Calculated properties

reaction Ru(dmpd)2* → Ru(dmpd)* + dmpd* on Ru(0001) precovered with 1.3 dmpd per nm², 1.59 nm² cell, dmpd: 2,4-dimethylpentadienyl
functional: rev-vdW-DF2
remark: this method missed its lab check on clean surfaces' barriers; any barrier to entering the layer is left out; the saddle is mainly another motion than the bond's breaking
energy of the transition state relative to the gas-phase reactant: 0.12 eV

reaction MoHCp(CO)3* → MoH(CO)3* + (Cp)* on Mo(110) precovered with 11.4 O per nm², surface cell area 1.75 nm²
functional: rev-vdW-DF2
remark: this method missed its lab check on clean surfaces' barriers; the layer has a lower arrangement that the search missed; the barrier may be far too high, as the path may not begin at the reactant's lowest pose; the layer rearranges into a higher form than its reference, and a lower one may exist; DFT didn't follow the whole path
energy of the transition state relative to the gas-phase reactant: 1.31 eV

reaction Rh(MeCp)(chd)* → Rh(MeCp)* + chd* on Rh(111) precovered with 10.2 H per nm², 1.57 nm² cell, chd: 1,3-cyclohexadiene
functional: rev-vdW-DF2
remark: this method missed its lab check on clean surfaces' barriers; any barrier to entering the layer is left out; the saddle is mainly another motion than the bond's breaking
energy of the transition state relative to the gas-phase reactant: 0.18 eV

the reaction Ir(CH2CHCHCH2)(Cp)* → Ir(CH2CHCHCH2)* + (Cp)* on Ir(111) precovered with 5.6 NH per nm², 1.61 nm² cell
functional: rev-vdW-DF2
remark: this method missed its lab check on clean surfaces' barriers; the layer has a lower arrangement that the search missed; counts from the reactant's rearranged layer; the top may be too high, as its layer is in a higher form than the reactant's; the search may have missed a lower arrangement of the layer; DFT didn't follow the whole path
energy of the transition state relative to the gas-phase reactant: 1.43 eV